Simulation summary

* Li4Mg3O in No. 164: r²SCAN crystal density 1.51 g/cm³, energy relative to competing phases 137 meV/atom, atomization energy per atom 2.43 eV per atom, DOS(E_F) 0.25 per eV per atom
* Al2UO6 in No. 162: r²SCAN crystal density 6.87 g/cm³, energy relative to competing phases 14 meV/atom, atomization energy per atom 6.56 eV per atom
* Ba2NdAlO5 in P21: r²SCAN crystal density 5.78 g/cm³, energy relative to competing phases 14 meV/atom
* CsGeF3 in No. 160: r²SCAN crystal density 4.10 g/cm³, energy relative to competing phases 98 meV/atom, atomization energy per atom 4.06 eV per atom
* Hg4(BF4)F in No. 8: optB86b-vdW crystal density 7.47 g/cm³
* TmRh4Al in No. 139: r²SCAN crystal density 11.22 g/cm³, energy relative to competing phases 29 meV/atom, DOS(E_F) 0.68 per eV per atom
* Li2SrNF in No. 63: r2SCAN+rVV10 crystal density 3.30 g/cm³, atomization energy per atom 3.82 eV per atom
* ScNb4C5 in I4/mmm: r²SCAN crystal density 6.94 g/cm³, atomization energy per atom 7.46 eV per atom, DOS(E_F) 0.308 per eV per atom
* HCl in No. 188: r2SCAN+D4 crystal density 1.52 g/cm³, energy relative to competing phases 20 meV/atom [measured: HCl (β, Fm-3m): density 1.47 g/cm³ (107 K)]
* Bi2ClF5 in No. 8: optB86b-vdW crystal density 6.90 g/cm³
* CsBaI3 in No. 129: r2SCAN+rVV10 crystal density 4.65 g/cm³, energy relative to competing phases 75 meV/atom, atomization energy per atom 3.39 eV per atom [measured: CsBaI3 (phase not stated): density 4.8 g/cm³ (single crystal, Eu-doped)]
* MnF3 in No. 15: r2SCAN+U crystal density 3.67 g/cm³, energy relative to competing phases -93 meV/atom [measured: density 3.701 g/cm³ (monoclinic, VF3 type, powder, 291 K, X-ray diffraction)]
* Mg4Cd2In2Te in No. 139: r²SCAN crystal density 5.41 g/cm³, energy relative to competing phases 183 meV/atom, atomization energy per atom 1.92 eV per atom, DOS(E_F) 0.28 per eV per atom
* Ge4Te2SeS in No. 8: rev-vdW-DF2 crystal density 5.50 g/cm³, energy relative to competing phases 26 meV/atom
* Li3RhB2C2 in R-3m: r²SCAN crystal density 3.90 g/cm³, atomization energy per atom 5.10 eV per atom, DOS(E_F) 0.117 per eV per atom
* HfAuBe in No. 189: r²SCAN crystal density 13.20 g/cm³, energy relative to competing phases 100 meV/atom, atomization energy per atom 4.91 eV per atom, DOS(E_F) 0.53 per eV per atom
* WTe in No. 176: r2SCAN+rVV10 crystal density 9.48 g/cm³, energy relative to competing phases 55 meV/atom, atomization energy per atom 5.48 eV per atom, DOS(E_F) 0.55 per eV per atom
* HfNi4Sn in F-43m: r²SCAN crystal density 11.04 g/cm³, energy relative to competing phases 56 meV/atom, atomization energy per atom 5.06 eV per atom, DOS(E_F) 0.67 per eV per atom
* Na5PbSb in No. 8: r²SCAN crystal density 3.84 g/cm³, energy relative to competing phases 106 meV/atom, atomization energy per atom 1.86 eV per atom, DOS(E_F) 0.30 per eV per atom
* Cs2AlAs3O12 in No. 166: r²SCAN crystal density 5.14 g/cm³, energy relative to competing phases 312 meV/atom, atomization energy per atom 4.00 eV per atom, DOS(E_F) 0.47 per eV per atom
* Zr2ONI2 in No. 25: rev-vdW-DF2 crystal density 5.32 g/cm³, energy relative to competing phases 120 meV/atom, DOS(E_F) 0.14 per eV per atom
* Pd3TlBiS2 in R-3m: r²SCAN crystal density 9.23 g/cm³, atomization energy per atom 3.63 eV per atom, DOS(E_F) 0.344 per eV per atom
* SrIn2P2 in No. 194: r²SCAN crystal density 4.77 g/cm³, energy relative to competing phases -72 meV/atom
* Cs2KBiBr6 in P21/c: r2SCAN+rVV10 crystal density 4.17 g/cm³, energy relative to competing phases 16 meV/atom, atomization energy per atom 2.98 eV per atom